Calculations on RbTl2Al3F12 [R-3m] with r²SCAN shifted to the HSE06 gap yield a refractive index n (λ → ∞) of 1.55, an ε<sub>∞</sub> of 2.40, a RI at 589 nm of 1.57, a long-wavelength Δn of 0.003, a Δn at 589 nm of 0.005 and an Abbe number of 50.

With r²SCAN, we obtain for tetragonal CaRhCuGe<sub>2</sub> [I-4m2] a germanium 4p occupation number per atom of 3.2 and an occupied Ge 4p band centre relative to E<sub>F</sub> of -3.37 eV.